{"compound": "tetragonal SrAgMnAs2", "space_group": "I-4m2", "method": "optB88-vdW", "remark": "doubtful: it includes the strain energy of another functional's geometry", "enthalpy of formation [eV per atom]": -0.5}
{"compound": "6H-ZnS", "system": "P63mc configuration 2 prior to optimization", "method": "PET-OMAD-S (machine-learned potential)", "enthalpy of formation [eV per atom]": -0.8, "experimental value": "ZnS (phase not stated): formation enthalpy = -48.5 kcal/mol (298 K)"}
{"compound": "trigonal V2NbN3", "space_group": "P-3m1", "method": "PBEsol", "enthalpy of formation [eV per atom]": -1.2}
{"compound": "cubic HfO2", "space_group": "Fm-3m", "method": "MS2", "enthalpy of formation [eV per atom]": -3.5, "experimental value": "HfO2 (phase not stated): formation enthalpy = -1118 kJ/mol"}
{"compound": "orthorhombic NbOSe", "space_group": "Cmmm", "method": "WC", "enthalpy of formation [eV per atom]": -1.6}
{"compound": "monoclinic TiNbAl6", "space_group": "C2/m", "method": "r2SCAN", "enthalpy of formation [eV per atom]": -0.5}
{"compound": "Pb2SnNbO6", "space_group": "P4/mmm", "method": "SevenNet-l3i5 (machine-learned potential)", "enthalpy of formation [eV per atom]": -1.6}
{"compound": "Rh2Co4CuAl7", "space_group": "Amm2", "method": "PBEsol", "enthalpy of formation [eV per atom]": -0.7}
{"compound": "cubic Ni2AgSn", "space_group": "Fm-3m", "method": "PBE", "enthalpy of formation [eV per atom]": 0.0}
{"compound": "Mg4SiGe", "space_group": "P4/mmm", "method": "r2SCAN", "enthalpy of formation [eV per atom]": -0.3}
{"compound": "monoclinic TiPtS4", "space_group": "P2/m", "method": "PBE+D3(BJ)", "enthalpy of formation [eV per atom]": -0.9}
{"compound": "monoclinic Al2GaP3", "space_group": "Cc", "method": "PBEsol", "enthalpy of formation [eV per atom]": -0.5}
{"compound": "trigonal MgCd2GeO4", "space_group": "P3m1", "method": "r2SCAN", "remark": "doubtful: it includes the strain energy of another functional's geometry", "enthalpy of formation [eV per atom]": -1.4}
{"compound": "orthorhombic TaMo2ReS8", "space_group": "Imm2", "method": "PET-OMAD-S (machine-learned potential)", "remark": "doubtful: it includes the strain energy of another functional's geometry", "enthalpy of formation [eV per atom]": -1.0}
{"compound": "monoclinic V4CdO8", "space_group": "C2/m", "method": "PBE+U", "enthalpy of formation [eV per atom]": -2.3}
{"compound": "tetragonal HfMoN2", "space_group": "P4/mmm", "method": "r2SCAN", "enthalpy of formation [eV per atom]": -1.0}
{"compound": "orthorhombic TiSnS4", "space_group": "Cmmm", "method": "r2SCAN", "enthalpy of formation [eV per atom]": -0.8}
{"compound": "hexagonal Ta2Nb3P5", "space_group": "P-6m2", "method": "PBEsol", "enthalpy of formation [eV per atom]": -1.1}
{"compound": "tetragonal Co2IrPd2Si5", "space_group": "P4mm", "method": "PBEsol", "enthalpy of formation [eV per atom]": -0.4}
{"compound": "rhombohedral Cs2CdSeSO6", "space_group": "R-3m", "system": "ordering with R-3m symmetry, 100% of pairs unlike", "method": "r2SCAN", "enthalpy of formation [eV per atom]": -1.6}
{"compound": "rhombohedral Pb3Zn2S3Se2", "space_group": "R3m", "method": "PET-OMat-S (machine-learned potential)", "enthalpy of formation [eV per atom]": -0.5}
{"compound": "Mg3Cd5O8", "space_group": "Pm", "method": "PBE", "enthalpy of formation [eV per atom]": -1.6}
{"compound": "tetragonal BaSrTiSnO6", "space_group": "I-4", "method": "PBE", "remark": "doubtful: it includes the strain energy of another functional's geometry", "enthalpy of formation [eV per atom]": -2.6}
{"compound": "rhombohedral InSb3S6", "space_group": "R3m", "method": "MACE-MPA-0 (machine-learned potential)", "remark": "doubtful: it includes the strain energy of another functional's geometry", "enthalpy of formation [eV per atom]": -0.3}
{"compound": "tetragonal CrTaN2", "space_group": "P4/mmm", "method": "SevenNet-0 (machine-learned potential)", "enthalpy of formation [eV per atom]": -0.7}
{"compound": "cubic SbPt7", "space_group": "Fm-3m", "method": "AM05", "enthalpy of formation [eV per atom]": -0.1}
{"compound": "Cd3ZnS4", "space_group": "Cmmm", "method": "PBEsol", "enthalpy of formation [eV per atom]": -0.5}
{"compound": "HfZrTi2S8", "space_group": "Pmm2", "method": "r2SCAN", "enthalpy of formation [eV per atom]": -1.6}
{"compound": "monoclinic W3MoS4Te4", "space_group": "Pm", "method": "r2SCAN+rVV10", "remark": "doubtful: it includes the strain energy of another functional's geometry", "enthalpy of formation [eV per atom]": -0.4}
{"compound": "hexagonal TeSe", "space_group": "P63mc", "method": "optB88-vdW", "remark": "doubtful: it includes the strain energy of another functional's geometry", "enthalpy of formation [eV per atom]": 0.4}
{"compound": "Mn6GaGe", "space_group": "P4/mmm", "method": "PBE", "enthalpy of formation [eV per atom]": 0.0}
{"compound": "Pb3HgVP4", "space_group": "P-43m", "method": "SCAN", "remark": "doubtful: it includes the strain energy of another functional's geometry", "enthalpy of formation [eV per atom]": 0.2}